gas-phase dissociation InMe2 → InMe + CH3 by B2GP-PLYP-D3(BJ)//ωB97X-D3(BJ) (remark: not checked against measurements) => energy required to break the bond at T = 0 K 1.00 eV